Computed values

Compound  Space group  Functional  Result
Y2Rh3IrGe4  P-4m2, #115  DFT (r2SCAN)  Bader volume averaged over Y sites 15.4 Å3; Bader volume averaged over Rh sites 18.6 Å3; Bader volume averaged over Ir sites 21.2 Å3; Bader volume averaged over Ge sites 16.6 Å3
C16H14Cl2Cu2N2O2  P2_1/c, #14  r2SCAN+rVV10  Bader volume averaged over N sites 13.3 Å3; Bader volume averaged over H sites 6.4 Å3; Bader volume averaged over Cu sites 11.8 Å3; Bader volume averaged over C sites 10.0 Å3; Bader volume averaged over O sites 18.4 Å3; Bader volume averaged over Cl sites 28.4 Å3
SrPd4CuSb2  R-3m, #166  DFT (r2SCAN)  Bader volume averaged over Sr sites 19.9 Å3; Bader volume averaged over Pd sites 20.2 Å3; Bader volume averaged over Cu sites 11.3 Å3; Bader volume averaged over Sb sites 23.0 Å3
CoNiAs  Amm2, #38  DFT (r2SCAN)  Bader volume averaged over Co sites 10.9 Å3; Bader volume averaged over Ni sites 10.7 Å3; Bader volume averaged over As sites 15.0 Å3
Ti3Zn2Ga2  Cmmm, #65  DFT (r2SCAN)  Bader volume averaged over Ti sites 12.0 Å3; Bader volume averaged over Zn sites 15.9 Å3; Bader volume averaged over Ga sites 19.4 Å3
MoCrMn  Imma  DFT (r2SCAN)  Bader volume averaged over Mo sites 15.8 Å3; Bader volume averaged over Cr sites 11.3 Å3; Bader volume averaged over Mn sites 11.9 Å3
Pd3CuAl  Cmcm, #63  DFT (r2SCAN)  Bader volume averaged over Pd sites 17.4 Å3; Bader volume averaged over Cu sites 10.9 Å3; Bader volume averaged over Al sites 6.0 Å3
Fe2ScCl8  Cm, #8  r2SCAN+U+rVV10  Bader volume averaged over Fe sites 12.2 Å3; Bader volume averaged over Sc sites 9.7 Å3; Bader volume averaged over Cl sites 31.2 Å3
Hf (hafnium)  Cmcm, #63  DFT (r2SCAN)  Bader volume averaged over Hf sites 22.2 Å3
Ca2Pt4AgGe3  P-4m2, #115  DFT (r2SCAN)  Bader volume averaged over Ca sites 13.5 Å3; Bader volume averaged over Pt sites 24.0 Å3; Bader volume averaged over Ag sites 18.1 Å3; Bader volume averaged over Ge sites 16.4 Å3
Li2BiIO6  R-3, #148  DFT (r2SCAN)  Bader volume averaged over Li sites 3.0 Å3; Bader volume averaged over Bi sites 18.1 Å3; Bader volume averaged over I sites 8.4 Å3; Bader volume averaged over O sites 14.8 Å3
LaNiCu2Al4  R-3m, #166  DFT (r2SCAN)  Bader volume averaged over La sites 25.1 Å3; Bader volume averaged over Ni sites 19.5 Å3; Bader volume averaged over Cu sites 21.3 Å3; Bader volume averaged over Al sites 11.7 Å3
La2Y3Ru2  C2/m, #12  DFT (r2SCAN)  Bader volume averaged over La sites 29.2 Å3; Bader volume averaged over Y sites 23.2 Å3; Bader volume averaged over Ru sites 34.2 Å3
LaY3Co2  C2/m, #12  DFT (r2SCAN)  Bader volume averaged over La sites 29.9 Å3; Bader volume averaged over Y sites 27.1 Å3; Bader volume averaged over Co sites 23.9 Å3
V2Co2GaSb  I-42d  DFT (r2SCAN)  Bader volume averaged over V sites 11.0 Å3; Bader volume averaged over Co sites 14.9 Å3; Bader volume averaged over Ga sites 15.6 Å3; Bader volume averaged over Sb sites 21.6 Å3
La2GaAl2Si  P-6m2, #187  DFT (r2SCAN)  Bader volume averaged over La sites 24.2 Å3; Bader volume averaged over Ga sites 31.3 Å3; Bader volume averaged over Al sites 15.3 Å3; Bader volume averaged over Si sites 32.9 Å3
CeNbN3  P2_1/m, #11  DFT (r2SCAN)  Bader volume averaged over Ce sites 17.5 Å3; Bader volume averaged over Nb sites 11.6 Å3; Bader volume averaged over N sites 16.2 Å3
K3YBi2S6  C2/m, #12  r2SCAN+rVV10  Bader volume averaged over K sites 20.8 Å3; Bader volume averaged over Y sites 14.7 Å3; Bader volume averaged over Bi sites 22.0 Å3; Bader volume averaged over S sites 32.6 Å3
Mg(VO)2(PO4)2  C2/m, #12  r2SCAN+U  Bader volume averaged over Mg sites 4.6 Å3; Bader volume averaged over V sites 7.8 Å3; Bader volume averaged over P sites 2.7 Å3; Bader volume averaged over O sites 15.6 Å3
Cs3Sr2SnBr9  P-3m1  r2SCAN+rVV10  Bader volume averaged over Cs sites 45.2 Å3; Bader volume averaged over Sr sites 18.4 Å3; Bader volume averaged over Sn sites 21.9 Å3; Bader volume averaged over Br sites 45.2 Å3
SrAuAl3  I4mm  DFT (r2SCAN)  Bader volume averaged over Sr sites 18.8 Å3; Bader volume averaged over Au sites 36.7 Å3; Bader volume averaged over Al sites 17.2 Å3
NbV3Mo4  P4/mmm, #123  DFT (r2SCAN)  Bader volume averaged over Nb sites 14.4 Å3; Bader volume averaged over V sites 11.0 Å3; Bader volume averaged over Mo sites 18.0 Å3
CaAgAl3  Cmcm, #63  DFT (r2SCAN)  Bader volume averaged over Ca sites 14.6 Å3; Bader volume averaged over Ag sites 31.8 Å3; Bader volume averaged over Al sites 18.6 Å3
FeNi2RhN  P4/mmm  DFT (r2SCAN)  Bader volume averaged over Fe sites 9.5 Å3; Bader volume averaged over Ni sites 9.9 Å3; Bader volume averaged over Rh sites 16.9 Å3; Bader volume averaged over N sites 7.9 Å3
La2Pd5Ge  I4mm, #107  DFT (r2SCAN)  Bader volume averaged over La sites 20.3 Å3; Bader volume averaged over Pd sites 20.4 Å3; Bader volume averaged over Ge sites 19.5 Å3
Ca3WN3  Cmcm, #63  DFT (r2SCAN)  Bader volume averaged over Ca sites 13.1 Å3; Bader volume averaged over W sites 22.9 Å3; Bader volume averaged over N sites 17.8 Å3
MgRhIrSn  F-43m, #216  DFT (r2SCAN)  Bader volume averaged over Mg sites 5.0 Å3; Bader volume averaged over Rh sites 19.2 Å3; Bader volume averaged over Ir sites 23.0 Å3; Bader volume averaged over Sn sites 15.3 Å3
Sr2CaPd7Pt2  R-3m, #166  DFT (r2SCAN)  Bader volume averaged over Sr sites 17.5 Å3; Bader volume averaged over Ca sites 13.8 Å3; Bader volume averaged over Pd sites 19.8 Å3; Bader volume averaged over Pt sites 20.8 Å3
YCl3·6H2O  P2/c, #13  r2SCAN+rVV10  Bader volume averaged over Y sites 12.4 Å3; Bader volume averaged over O sites 16.9 Å3; Bader volume averaged over H sites 2.0 Å3; Bader volume averaged over Cl sites 32.2 Å3
GdZn12  I4/mmm, #139  DFT (r2SCAN)  Bader volume averaged over Gd sites 18.1 Å3; Bader volume averaged over Zn sites 14.9 Å3
NaTlNiCl6  P-31c  r2SCAN+U+rVV10  Bader volume averaged over Na sites 9.3 Å3; Bader volume averaged over Tl sites 17.6 Å3; Bader volume averaged over Ni sites 10.1 Å3; Bader volume averaged over Cl sites 29.4 Å3
BaRhPdSb2  P4/nmm, #129  DFT (r2SCAN)  Bader volume averaged over Ba sites 25.2 Å3; Bader volume averaged over Rh sites 22.1 Å3; Bader volume averaged over Pd sites 21.7 Å3; Bader volume averaged over Sb sites 25.0 Å3